First-principles data

Compound	Case	Theory	Remark	Transition level below conduction band (+1/-1) [eV]
O-site Cl dopant in low-density a-InGaZnO4 (5.24 g/cc)	on O site, pre-defect bond distances to Ga/In/In = 1.82/2.15/2.19 Å	HISS	a learned potential made the glass; not checked against measurements; one site in one model; includes a lasting rearrangement of the glass	-0.29